With r²SCAN, we obtain for an O atom (bonded to 1 In and 3 Zn; 3.55 Å from the defect) at an O vacancy holding one H (charge +1; as H on metal; the missing O was bonded to 4 Zn; nearest metals Zn at 1.9 Å, Zn at 1.9 Å, Zn at 2.0 Å, Zn at 2.5 Å and Zn at 3.5 Å) in amorphous In-Zn oxide (In:Zn = 1:2) (remark: not checked against measurements; a learned potential made the glass; without the cell's charged background, about 0.2 eV higher per unit of positive charge; with the core hole its sign may differ) an initial-state contribution to the O 1s binding energy shift from the average over O atoms in the defect-free film of -0.03 eV and an initial-state contribution to the O 1s binding energy shift, referenced to the same atom with no defect present of 0.09 eV.

Calculations on an O atom (bonded to 1 In and 3 Zn; to 4 Zn without the defect; 2.71 Å from the defect) at an O vacancy holding one H (charge +1; as H on metal; the missing O was bonded to 1 Ga and 2 Zn; nearest metals Ga at 1.8 Å, Zn at 1.9 Å, Zn at 2.1 Å, Zn at 2.9 Å and Ga at 3.3 Å) in amorphous phase of In-Ga-Zn-O with 2:1:3 cation stoichiometry with r²SCAN (remark: not checked against measurements; a learned potential made the glass; without the cell's charged background, about 0.2 eV higher per unit of positive charge; with the core hole its sign may differ) yield an initial-state contribution to the O 1s binding energy shift from the average over O atoms in the defect-free film of -0.07 eV and an initial-state contribution to the O 1s binding energy shift, referenced to the same atom with no defect present of 0.19 eV.